With TM, we obtain for the (010) surface of SrLaAuSTe2 (space group Cmcm) (14.4 Å film) a VBM depth below vacuum of 3.70 eV.
With hybrid DFT (HSE06), we obtain for Zn2HgS2Te(1 0 0) (space group Imm2) (4.0 Å film) a VBM depth below vacuum of 6.23 eV.
With hybrid DFT (HSE06), we obtain for InSbTe2(10-10) (space group R-3m) (7.7 Å film) a VBM depth below vacuum of 4.57 eV.
With DFT (PBEsol), we obtain for the (110) surface of Cs3CoH6 (space group Fm-3m) (6.2 Å film) a VBM depth below vacuum of 1.97 eV.
Calculations on the (100) surface of LiMgBN2 (space group I-4m2) (7.6 Å film) with revTPSS yield a VBM depth below vacuum of 4.74 eV.
With SCAN+rVV10, we obtain for ordered CdS0.2Se0.8(1 0 0) (space group I-4m2) (4.3 Å film) a VBM depth below vacuum of 5.98 eV.
With DFT-LDA, we obtain for the (010) surface of HgZn2SSe2 (space group Cm) (8.0 Å film) a VBM depth below vacuum of 5.88 eV.
Calculations on WHfSi2C4(11-20) (space group P3m1) (8.0 Å film) with r2SCAN+SOC yield a VBM depth below vacuum of 4.08 eV.